With r2SCAN+rVV10, we obtain for the band of the symmetric C-H stretch of CH2 bonded to C and O (3 modes per cell) at the reacting site after the step O-H* + Hf(OEt)4 → O-Hf(OEt)3* + EtOH on low-cristobalite SiO2(101) (single-silanol coverage: 4.9 nm⁻²) (in-plane cell area of 1.6 nm²) (remark: not checked against measurements; the product may have lower forms) a surface-normal component of the infrared intensity per cell of 99 km/mol.